Computed values

1. atomic F adsorbed on bare 4H-SiC(11-20), coverage 0.93 per nm²: RPBE-D3//r2SCAN+rVV10 (remark: the same calculation in r2SCAN+rVV10 missed its lab check) adsorption energy (negative if bound) -5.11 eV, adsorption energy (against half a free F2 molecule) -4.13 eV
2. NH<sub>3</sub>* on Cl-precovered Rh(111), 6.0 Cl nm⁻², surface cell area 1.01 nm²: rev-vdW-DF2 (remark: this method missed its lab check on clean surfaces) adsorption energy (negative if bound) -1.36 eV, change in adsorption energy from the clean surface (positive if weaker) -0.22 eV
3. MoCl<sub>4</sub>* on Cl-precovered Mo(110), 8.0 Cl nm⁻², surface cell area 1.12 nm²: r2SCAN+rVV10//rev-vdW-DF2 (remark: the same calculation in rev-vdW-DF2 missed its lab check on clean surfaces; the layer rearranges into a higher form than its reference, and a lower one may exist; an adsorbed state may be short-lived) adsorption energy (negative if bound) -0.53 eV
4. WOCl<sub>4</sub> adsorbed on hydroxylated monoclinic ZrO<sub>2</sub>(-111) with 4.5 × 10¹⁴ bridging OH per cm², molecular adsorbate, areal density 0.75 nm⁻²: HSE06-D3//r2SCAN+rVV10 (remark: not checked against measurements; a bond of the surface opens) adsorption energy (negative if bound) -2.98 eV
5. atomic H adsorbed on fluorinated bixbyite Y2O3(111), with 3.1 bridging F per nm², surface coverage 0.52 /nm²: ωB97M-V//r2SCAN+rVV10 (remark: not checked against measurements) adsorption energy (negative if bound) -0.97 eV, adsorption energy (against half a free H2 molecule) 1.38 eV
6. adsorbed TiCl<sub>4</sub> on an isolated S-deficient MoS<sub>2</sub> monolayer, one out of every 16 upper-face S atoms being absent, molecular adsorbate, areal density 0.72 nm⁻²: HSE06-D3//r2SCAN+rVV10 (remark: not checked against measurements) adsorption energy (negative if bound) -0.79 eV
7. iPrOH adsorbed on bare Cu2O(111), molecular adsorbate, areal density 0.81 nm⁻²: rev-vdW-DF2//r2SCAN+rVV10 adsorption energy (negative if bound) -1.23 eV
8. EtOH adsorbed on amorphous HfO2 with 6.7 OH per nm², coverage 0.84 per nm², intact: r2SCAN+rVV10 (remark: not checked against measurements; one small patch, and a learned potential made the glass) adsorption energy (negative if bound) -1.13 eV
9. PH3 adsorbed on hydroxylated wurtzite ZnO(0001), with 5.6 bridging OH per nm², coverage 0.92 per nm², intact: RPBE-D3//r2SCAN+rVV10 (remark: not checked against measurements; the slab has an unscreened polarization field; a bond of the surface opens) adsorption energy (negative if bound) -0.52 eV
10. benzene adsorbed on bare NiAl(110), molecular adsorbate, areal density 1.08 nm⁻²: rev-vdW-DF2 (remark: the same calculation in r2SCAN+rVV10 missed its lab check) adsorption energy (negative if bound) -0.47 eV
11. NH<sub>3</sub> on Si-terminated Mo<sub>5</sub>Si<sub>3</sub>(110): RPBE//rev-vdW-DF2 (remark: the same calculation in rev-vdW-DF2 missed its lab check) adsorption energy (negative if bound) -0.44 eV
12. aniline adsorbed on bare amorphous InGaZnO4, molecular adsorbate, areal density 0.86 nm⁻²: HSE06-D3//r2SCAN+rVV10 (remark: not checked against measurements; one small patch, and a learned potential made the glass) adsorption energy (negative if bound) -2.06 eV
13. Ta(NMe2)5 adsorbed on dried amorphous SiO2, with strained, exposed Si and 1.4 free OH per nm², molecular adsorbate, areal density 0.69 nm⁻²: r2SCAN+rVV10 (remark: this method missed its lab check; one small patch, and a learned potential made the glass; the surface is metastable, as it has a lower form; at best metastable, as a reacted form is lower in r2SCAN+rVV10) adsorption energy (negative if bound) -1.71 eV
14. cyclo[CH<sub>2</sub>CH<sub>2</sub>CH<sub>2</sub>CHCH]* on Si-terminated hexagonal MoSi<sub>2</sub>(10-11): optB88-vdW//rev-vdW-DF2 (remark: the same calculation in rev-vdW-DF2 missed its lab check) adsorption energy (negative if bound) -1.45 eV, formation energy (against CH4(g) and H2(g)) 3.35 eV
15. H<sub>2</sub>S on unpassivated GaSb(110), molecular adsorbate, areal density 0.63 nm⁻²: HSE06-D3//r2SCAN+rVV10 (remark: the same calculation in r2SCAN+rVV10 missed its lab check) adsorption energy (negative if bound) -0.89 eV
16. HF on β-Si<sub>3</sub>N<sub>4</sub>(0001) with 6.0 Si-H and 6.0 NH per nm², molecular adsorbate, areal density 0.67 nm⁻²: r2SCAN+rVV10 (remark: not checked against measurements) adsorption energy (negative if bound) -0.52 eV